α-PbO, (110) biaxial strain, ε = +3% | r2SCAN+rVV10 | E<sub>strain</sub>: 10.03 meV atom⁻¹ | half-trace of the in-plane stress tensor (compression negative): 2.534 GPa
La<sub>2</sub>Al<sub>2</sub>SeS<sub>3</sub> [Cm] | HSE | density ρ: 4.597 g/cm^3 | avg. NN distance r<sub>NN</sub>: 2.533 angstrom | cell parameter a: 8.361 angstrom | unit cell dimension b: 8.113 angstrom | c-axis lattice parameter: 5.878 angstrom | β angle of the conventional unit cell: 113.3 degrees
NbTe4 [P4/mcc] | MS2 | calculated energy gap: 0.00 eV; vs experimental value: band gap = 0 eV (metallic, no gap)
CoSnCl<sub>4</sub>F<sub>2</sub> [P-1] | LDA+U | calculated energy gap: 1.66 eV